{"compound": "VSn2S5Se", "space_group": "P3m1", "system": "-0.8% uniaxial strain along [1-100]", "method": "DFT (LDA)", "magnetization M [μB per atom]": 0.1}
{"compound": "RuBiO3", "space_group": "R-3", "method": "DFT-HSE06", "magnetization M [μB per atom]": 0.2}
{"compound": "monoclinic BiVSe4", "space_group": "Cm, No. 8", "system": "at 1 GPa", "method": "PBE+D3(BJ)", "magnetization M [μB per atom]": 0.0}
{"compound": "trigonal CdCo5O6", "space_group": "P3m1, No. 156", "system": "at 8 GPa", "method": "DFT-PBE", "magnetization M [μB per atom]": 1.2}
{"compound": "trigonal Zn2V3O8", "space_group": "P31c, No. 159", "method": "PBE+U", "magnetization M [μB per atom]": 0.2}
{"compound": "orthorhombic Ti3VO8", "space_group": "Cmmm, No. 65", "system": "+2.4% biaxial strain in the (001) plane", "method": "DFT-PBEsol", "magnetization M [μB per atom]": 0.1}
{"compound": "rhombohedral MnZrO3", "space_group": "R-3, No. 148", "method": "PBE+U", "magnetization M [μB per atom]": 0.0}
{"compound": "VSiC2", "space_group": "P3m1", "system": "on the lattice of NbSiC2", "method": "DFT-r2SCAN", "magnetization M [μB per atom]": 0.2}
{"compound": "orthorhombic potassium tetrafluorocuprate(II) (K2CuF4)", "space_group": "Fmmm, No. 69", "method": "DFT (LDA)", "remark": "not the ground state", "magnetization M [μB per atom]": 0.0}
{"compound": "cubic Ba2RuTaO6", "space_group": "Fm-3m, No. 225", "method": "DFT (LDA)", "magnetization M [μB per atom]": 0.1}
{"compound": "orthorhombic Ca4FeTaO8", "space_group": "Cmmm, No. 65", "method": "DFT-PBEsol", "magnetization M [μB per atom]": 0.1}
{"compound": "antiperovskite Mn3ZnC", "space_group": "Pm-3m", "system": "spins alternating (111) planes", "method": "DFT-PBEsol", "magnetization M [μB per atom]": 0.0, "lab value": "Mn3ZnC (perovskite, Pm-3m): saturation moment per atom 0.6 μB"}